Relaxed structures from a DFT study of the P vacancy at the P core of the 90° Shockley partial in InP (F-43m)

They can include metastable forms and reference structures, such as a clean host or a free molecule. Learned potentials proposed many of the starting structures, and made any amorphous part.

The defect in the dipole's cell (In288P287, charge +1, net moment 2 μB), relaxed in r2SCAN:
575
Lattice="20.4103 -20.5032 0.021 22.9027 20.5032 -0.0398 0 0 16.707" pbc="T T T"
P 11.412 -10.697 0.015
P 25.869 -10.646 0.003
P 21.147 -7.266 0.003
P 28.295 -7.257 0.018
In 8.958 -6.383 0.009
In 23.559 -6.394 0.003
In 30.693 -6.431 0.039
P 8.868 -3.815 0.011
P 23.714 -3.835 0.003
In 18.94 -3.002 0.001
In 26.129 -2.953 -0.007
P 19.362 -0.462 -0.006
P 22.064 2.988 0
P 29.329 2.971 0.017
P 14.949 3.139 -0.013
In 17.369 3.9 -0.002
In 24.489 3.863 0.007
P 31.872 6.322 0.031
P 17.426 6.44 0
P 24.596 6.42 0.002
In 34.294 7.215 -0.02
In 19.827 7.283 -0.004
In 27.02 7.266 0.011
P 12.64 9.824 -0.02
P 19.836 9.832 -0.009
P 27.053 9.828 -0.007
In 15.024 10.691 -0.002
In 22.235 10.693 -0.015
In 29.478 10.667 -0.002
P 14.967 13.244 0.008
P 29.448 13.238 -0.023
P 30.779 -3.885 0.073
P 3.542 -0.445 0.064
In 8.249 0.434 0.053
In 31.809 3.732 0.099
In 33.176 -3.111 0.244
In 14.652 0.632 0.152
P 33.829 -0.649 0.918
In 11.941 0.632 1.624
P 35.929 -0.628 1.699
P 12.747 -3.752 1.941
In 12.669 -6.342 2.031
In 40.81 0.437 1.973
P 11.414 3.086 2.027
In 6.744 3.906 2.039
In 9.05 7.301 2.034
In 20.963 14.095 2.047
P 20.826 16.65 2.007
In 23.215 17.513 2.021
P 22.826 20.059 2.019
P 17.614 -17.515 2.061
In 20.024 -16.657 2.08
P 19.906 -14.102 2.087
P 27.076 -14.056 2.072
In 15.019 -13.289 2.09
In 22.309 -13.244 2.092
P 15.034 -10.705 2.089
P 22.282 -10.687 2.091
P 29.442 -10.669 2.083
In 31.852 -9.888 2.093
In 10.212 -9.793 2.109
In 17.461 -9.842 2.093
In 24.679 -9.817 2.095
P 31.844 -7.36 2.102
P 17.522 -7.27 2.098
P 24.717 -7.264 2.096
P 10.228 -7.199 2.098
In 19.951 -6.417 2.094
In 27.117 -6.411 2.101
P 20.107 -3.853 2.101
P 27.214 -3.858 2.1
P 5.232 -3.825 2.096
In 36.502 -3.13 2.056
In 15.262 -2.977 2.058
In 22.539 -2.975 2.09
In 29.609 -3.024 2.131
In 7.65 -2.928 2.135
P 15.843 -0.458 2.12
P 29.968 -0.483 2.084
P 22.92 -0.429 2.088
In 4.797 0.43 2.123
In 18.256 0.435 2.087
In 25.358 0.454 2.051
P 4.392 2.974 2.068
P 18.49 2.984 2.086
P 25.683 3 2.099
In 35.513 3.698 2.06
In 28.14 3.833 2.121
In 20.899 3.855 2.091
In 13.781 3.981 2.082
P 35.497 6.3 2.06
P 20.999 6.41 2.086
P 28.229 6.399 2.103
P 13.832 6.502 2.084
In 30.672 7.216 2.127
In 16.241 7.293 2.082
In 23.406 7.279 2.092
P 16.232 9.835 2.078
P 23.435 9.839 2.077
P 30.703 9.802 2.09
In 18.63 10.676 2.075
In 25.848 10.695 2.081
P 18.575 13.225 2.052
P 25.814 13.258 2.06
In 28.233 14.112 2.069
In 34.229 -6.545 2.19
P 7.27 -0.381 2.248
P 33.002 2.864 2.24
P 34.172 -4.02 2.361
In 32.285 0.403 2.665
P 12.362 -0.46 3.91
In 37.094 0.422 3.919
P 39.577 -0.439 4.018
P 37.713 -3.903 4.146
In 11.626 -2.939 4.096
In 1.139 0.429 4.127
In 28.808 0.427 4.132
P 14.925 2.994 4.136
P 36.844 2.963 4.119
In 39.282 3.826 4.107
In 10.235 3.972 4.14
P 10.247 6.501 4.125
P 22.173 13.24 4.136
In 24.576 14.095 4.142
P 24.441 16.652 4.114
In 19.644 17.526 4.095
P 21.225 -17.524 4.168
In 23.621 -16.663 4.181
P 16.273 -14.115 4.171
P 23.502 -14.11 4.18
In 18.691 -13.257 4.175
In 25.89 -13.245 4.178
P 11.419 -10.695 4.191
P 18.675 -10.695 4.177
P 25.849 -10.697 4.181
In 28.243 -9.861 4.177
In 13.833 -9.794 4.17
In 21.088 -9.837 4.18
P 21.14 -7.277 4.181
P 28.245 -7.325 4.187
P 13.865 -7.204 4.152
In 30.659 -6.589 4.193
In 16.315 -6.387 4.181
In 23.545 -6.404 4.183
In 9.027 -6.27 4.192
P 30.627 -4.071 4.189
P 16.434 -3.813 4.188
P 23.683 -3.848 4.186
P 9.06 -3.653 4.198
In 3.941 -2.994 4.17
In 18.908 -2.985 4.183
In 26.09 -2.981 4.189
P 3.563 -0.446 4.175
P 19.325 -0.442 4.221
P 26.419 -0.434 4.187
In 14.731 0.437 4.22
In 21.773 0.438 4.199
P 29.344 2.949 4.222
P 22.066 2.988 4.184
P 7.864 3.102 4.151
In 17.32 3.856 4.168
In 24.493 3.86 4.19
P 31.874 6.341 4.242
P 17.402 6.407 4.17
P 24.606 6.422 4.181
In 34.306 7.216 4.158
In 12.642 7.313 4.175
In 19.806 7.259 4.172
In 27.031 7.28 4.189
P 12.638 9.841 4.179
P 19.824 9.811 4.159
P 27.074 9.849 4.17
In 15.054 10.613 4.193
In 22.222 10.683 4.161
In 29.504 10.703 4.178
P 15.036 13.141 4.226
P 29.508 13.293 4.156
In 17.397 14.048 4.154
In 31.844 3.762 4.335
In 32.922 -3.135 4.43
In 8.341 0.589 4.394
P 32.239 -0.657 5.119
In 10.843 0.618 5.635
P 30.191 -0.628 6.017
P 36.165 -0.507 6.06
In 40.834 0.432 6.111
P 17.597 -17.521 6.243
In 36.52 -3.052 6.218
P 11.421 3.054 6.182
In 13.793 3.903 6.211
P 13.827 6.443 6.247
P 35.556 6.391 6.246
In 9.053 7.297 6.229
P 18.6 13.197 6.231
P 25.798 13.245 6.235
In 20.976 14.096 6.225
In 28.216 14.094 6.234
P 20.848 16.653 6.186
In 23.232 17.521 6.205
P 22.868 20.072 6.176
In 20.013 -16.667 6.257
P 19.9 -14.109 6.266
P 27.076 -14.061 6.281
In 22.305 -13.253 6.27
In 15.069 -13.24 6.262
P 15.054 -10.67 6.255
P 22.277 -10.694 6.271
P 29.445 -10.667 6.268
In 31.849 -9.862 6.295
In 10.214 -9.798 6.282
In 17.479 -9.827 6.264
In 24.673 -9.825 6.267
P 17.532 -7.262 6.258
P 24.709 -7.273 6.273
P 31.844 -7.33 6.305
P 10.231 -7.203 6.277
In 34.244 -6.545 6.325
In 19.958 -6.412 6.269
In 27.112 -6.438 6.279
In 12.671 -6.338 6.265
P 5.201 -3.85 6.256
P 20.108 -3.852 6.266
P 27.196 -3.889 6.284
P 12.744 -3.743 6.273
In 29.595 -3.123 6.273
In 15.25 -2.957 6.305
In 22.537 -2.977 6.28
In 7.611 -2.942 6.266
P 22.939 -0.435 6.288
In 4.639 0.424 6.311
In 18.157 0.435 6.319
In 25.361 0.459 6.312
P 4.378 2.979 6.26
P 18.47 2.981 6.265
P 25.684 3.004 6.286
In 20.887 3.847 6.271
In 28.135 3.845 6.291
In 35.644 3.829 6.263
In 6.741 3.897 6.265
P 20.989 6.406 6.264
P 28.228 6.406 6.284
In 30.673 7.219 6.33
In 16.231 7.257 6.265
In 23.399 7.272 6.266
P 16.243 9.795 6.282
P 23.425 9.832 6.253
P 30.702 9.805 6.276
In 18.637 10.652 6.25
In 25.84 10.683 6.256
P 34.213 -4.012 6.394
P 7.03 -0.44 6.351
P 15.682 -0.408 6.408
P 33.225 2.931 6.418
In 33.885 0.46 6.717
P 10.689 -0.429 8.047
In 37.392 0.404 8.102
P 39.775 -0.454 8.247
P 13.897 -7.252 8.33
P 37.726 -3.94 8.282
In 11.288 -2.942 8.272
P 26.678 -0.432 8.313
In 29.19 0.414 8.31
P 36.875 2.925 8.334
P 7.933 2.994 8.333
P 14.945 3.137 8.344
In 39.284 3.84 8.312
In 10.276 3.93 8.273
P 10.248 6.466 8.312
In 34.299 7.211 8.348
In 12.645 7.284 8.336
P 27.05 9.823 8.349
In 22.229 10.697 8.341
P 29.443 13.24 8.332
P 22.177 13.255 8.325
In 17.402 14.022 8.315
In 24.583 14.106 8.324
P 24.452 16.663 8.304
In 19.659 17.495 8.284
P 21.214 -17.524 8.351
In 23.607 -16.656 8.363
P 16.28 -14.103 8.355
P 23.507 -14.098 8.361
In 18.698 -13.247 8.359
In 25.885 -13.191 8.354
P 11.415 -10.7 8.373
P 18.678 -10.683 8.358
P 25.873 -10.645 8.357
In 13.84 -9.831 8.352
In 21.092 -9.826 8.361
In 28.273 -9.797 8.353
P 21.145 -7.264 8.362
P 28.31 -7.249 8.365
In 8.955 -6.384 8.365
In 16.339 -6.418 8.356
In 23.556 -6.394 8.366
In 30.71 -6.402 8.382
P 16.493 -3.854 8.355
P 8.863 -3.816 8.367
P 23.708 -3.833 8.368
P 30.799 -3.846 8.387
In 3.961 -2.985 8.356
In 18.947 -2.998 8.369
In 26.122 -2.955 8.374
P 19.378 -0.458 8.364
P 3.538 -0.444 8.426
In 1.099 0.425 8.354
In 8.237 0.433 8.408
In 21.805 0.437 8.383
P 22.066 2.988 8.362
P 29.399 2.959 8.353
In 17.364 3.901 8.356
In 24.491 3.86 8.372
P 31.894 6.274 8.409
P 17.421 6.441 8.361
P 24.593 6.418 8.36
In 19.821 7.286 8.353
In 27.019 7.258 8.372
P 12.641 9.818 8.353
P 19.831 9.835 8.351
In 15.045 10.63 8.37
In 29.473 10.67 8.357
P 15.018 13.167 8.399
In 33.235 -3.115 8.547
In 14.648 0.63 8.508
In 31.909 3.66 8.529
P 34.003 -0.651 9.066
P 36.036 -0.661 9.99
In 11.929 0.629 9.98
P 12.746 -3.754 10.295
P 17.618 -17.514 10.434
In 20.027 -16.655 10.445
P 19.91 -14.099 10.447
P 27.079 -14.046 10.428
In 15.018 -13.3 10.445
In 22.314 -13.239 10.449
P 15.036 -10.712 10.444
P 22.291 -10.682 10.447
P 29.444 -10.65 10.44
In 17.462 -9.842 10.449
In 12.668 -6.343 10.387
In 36.543 -3.167 10.378
In 15.261 -2.977 10.414
In 18.252 0.438 10.445
In 25.506 0.429 10.446
In 40.815 0.438 10.397
P 4.393 2.979 10.424
P 18.488 2.987 10.442
P 25.708 2.988 10.447
P 11.412 3.086 10.382
In 35.497 3.656 10.433
In 6.745 3.914 10.395
In 20.896 3.862 10.447
In 13.779 3.98 10.438
P 35.502 6.27 10.415
P 20.994 6.416 10.442
P 28.241 6.373 10.448
P 13.833 6.5 10.443
In 9.051 7.316 10.391
In 23.401 7.284 10.445
P 23.431 9.843 10.432
P 30.703 9.796 10.441
In 18.631 10.678 10.44
In 25.845 10.697 10.433
P 18.578 13.227 10.431
P 25.811 13.26 10.416
In 20.965 14.095 10.416
In 28.228 14.117 10.424
P 20.831 16.65 10.394
In 23.218 17.515 10.394
P 22.832 20.061 10.405
In 10.211 -9.797 10.464
In 24.688 -9.808 10.451
In 31.846 -9.848 10.453
P 17.529 -7.269 10.455
P 24.735 -7.255 10.451
P 31.839 -7.314 10.464
P 10.228 -7.202 10.452
In 34.238 -6.546 10.53
In 19.96 -6.411 10.455
In 27.134 -6.396 10.452
P 5.227 -3.821 10.454
P 20.128 -3.847 10.464
P 27.251 -3.846 10.457
In 22.567 -2.965 10.467
In 29.644 -3 10.486
In 7.647 -2.927 10.491
P 15.841 -0.458 10.475
P 30.168 -0.494 10.468
P 23.018 -0.427 10.456
In 4.792 0.434 10.485
In 28.167 3.798 10.464
In 30.681 7.207 10.474
In 16.243 7.287 10.452
P 16.238 9.826 10.467
P 7.266 -0.38 10.607
P 33.064 2.644 10.647
P 34.21 -4.029 10.663
In 32.641 -0.028 11.13
P 12.361 -0.463 12.262
In 36.952 0.377 12.316
In 11.623 -2.94 12.449
P 39.49 -0.439 12.404
P 21.235 -17.517 12.53
In 23.63 -16.65 12.538
P 16.266 -14.126 12.529
P 23.516 -14.094 12.536
In 18.685 -13.259 12.532
In 25.904 -13.216 12.534
P 11.42 -10.708 12.542
P 18.68 -10.695 12.532
P 25.879 -10.662 12.536
In 13.832 -9.801 12.523
In 21.094 -9.83 12.535
In 28.272 -9.794 12.533
P 21.162 -7.268 12.536
P 13.866 -7.209 12.505
P 28.305 -7.247 12.539
In 16.315 -6.388 12.535
In 23.572 -6.387 12.542
In 30.707 -6.409 12.549
In 9.026 -6.27 12.543
P 37.679 -3.883 12.532
P 16.437 -3.814 12.541
P 23.747 -3.83 12.548
In 3.941 -2.991 12.532
In 18.912 -2.983 12.535
In 33.058 -2.663 12.543
P 3.563 -0.443 12.54
In 1.139 0.433 12.507
In 21.795 0.436 12.532
P 36.834 2.934 12.491
P 14.926 2.994 12.489
P 22.072 2.988 12.529
P 7.867 3.107 12.504
In 39.266 3.814 12.474
In 17.32 3.857 12.526
In 24.501 3.857 12.531
In 10.236 3.981 12.493
P 17.405 6.407 12.536
P 24.607 6.419 12.525
P 10.25 6.511 12.479
In 34.305 7.201 12.504
In 12.643 7.329 12.527
In 19.806 7.265 12.53
In 27.034 7.272 12.525
P 19.825 9.817 12.523
P 27.075 9.843 12.515
P 12.636 9.859 12.529
In 22.223 10.686 12.52
In 29.502 10.707 12.522
P 22.173 13.242 12.503
P 29.507 13.295 12.505
In 17.379 14.07 12.522
In 24.576 14.096 12.502
P 24.441 16.653 12.483
In 19.615 17.536 12.467
P 30.794 -3.87 12.553
P 9.059 -3.654 12.55
In 26.171 -2.955 12.572
P 19.34 -0.441 12.566
P 26.648 -0.423 12.577
In 14.727 0.438 12.572
In 29.14 0.4 12.63
P 29.359 2.959 12.582
In 31.846 3.722 12.622
P 31.884 6.311 12.574
In 15.044 10.651 12.563
P 15.011 13.186 12.604
In 8.348 0.594 12.746
In 10.849 0.623 13.988
P 35.817 -0.498 14.428
In 40.775 0.424 14.48
P 11.425 3.06 14.533
P 22.828 20.074 14.538
P 17.598 -17.523 14.6
In 20.013 -16.663 14.612
P 19.903 -14.104 14.62
P 27.083 -14.051 14.634
In 15.037 -13.271 14.615
In 22.31 -13.241 14.622
P 15.043 -10.693 14.607
P 22.293 -10.679 14.623
P 29.449 -10.649 14.62
In 10.214 -9.799 14.628
In 17.469 -9.838 14.616
In 24.692 -9.796 14.618
In 31.848 -9.827 14.636
P 17.532 -7.27 14.61
P 31.826 -7.292 14.646
P 10.231 -7.204 14.627
P 24.755 -7.239 14.627
In 19.959 -6.415 14.618
In 27.161 -6.368 14.631
In 34.178 -6.385 14.647
In 12.671 -6.34 14.615
P 5.208 -3.851 14.609
P 20.117 -3.854 14.613
P 12.743 -3.745 14.624
In 22.549 -2.977 14.62
In 36.426 -3.011 14.581
In 7.615 -2.941 14.619
P 22.956 -0.435 14.617
In 25.388 0.45 14.61
P 4.388 2.984 14.614
P 18.474 2.978 14.615
P 25.68 3.002 14.627
In 35.57 3.748 14.607
In 20.891 3.847 14.615
In 6.748 3.906 14.618
In 13.797 3.908 14.563
In 28.124 3.855 14.638
P 35.522 6.333 14.597
P 13.83 6.448 14.595
P 20.995 6.404 14.615
P 28.224 6.415 14.626
In 30.668 7.226 14.645
In 9.057 7.314 14.58
In 16.229 7.275 14.622
In 23.405 7.27 14.613
P 16.238 9.816 14.642
P 23.432 9.829 14.604
P 30.701 9.81 14.615
In 18.634 10.666 14.609
In 25.845 10.68 14.603
P 18.586 13.213 14.595
P 25.805 13.241 14.586
In 20.966 14.103 14.585
In 28.22 14.093 14.587
P 20.827 16.66 14.553
In 23.214 17.526 14.565
P 27.342 -3.812 14.651
P 34.06 -3.822 14.663
In 15.247 -2.958 14.654
In 29.766 -2.933 14.66
P 30.532 -0.453 14.688
P 7.04 -0.438 14.704
In 4.652 0.43 14.666
In 18.153 0.434 14.657
P 33.121 2.85 14.74
P 15.679 -0.409 14.756
In 33.328 0.305 15.141
P 10.702 -0.425 16.399
In 37.192 0.378 16.414
P 37.654 -3.907 16.641
In 11.292 -2.941 16.624
P 39.631 -0.447 16.582
In 29.058 0.419 16.608
In 10.28 3.933 16.623
P 24.457 16.659 16.649
In 19.602 17.509 16.63
P 21.219 -17.524 16.7
In 23.61 -16.655 16.714
P 16.267 -14.111 16.706
P 23.507 -14.097 16.711
In 18.687 -13.251 16.708
In 25.884 -13.192 16.706
P 18.674 -10.687 16.708
In 13.837 -9.832 16.701
In 21.089 -9.828 16.709
In 28.268 -9.803 16.707
P 13.895 -7.254 16.681
In 16.336 -6.421 16.704
P 16.487 -3.857 16.703
In 3.964 -2.986 16.705
P 26.578 -0.417 16.684
In 1.106 0.425 16.691
In 21.781 0.44 16.694
P 36.845 2.921 16.676
P 7.938 2.995 16.685
In 39.263 3.83 16.655
P 10.252 6.47 16.659
In 12.649 7.289 16.68
P 22.182 13.251 16.672
In 17.369 14.051 16.666
In 24.586 14.102 16.673
